Simulation summary

Q: What does rev-vdW-DF2 give for Ru(10-11) with O at the transition state for inward diffusion (1.5 O atoms per nm², between the lowest-energy site up to 2.15 Å below the surface and the lowest-energy site 2.15–4.3 Å below it)?
A: The lower transverse-mode frequency of oxygen in the rigid-lattice approximation is 591 cm⁻¹ and the ν⊥(O) (higher of two modes perpendicular to the path, fixed host) is 709 cm⁻¹.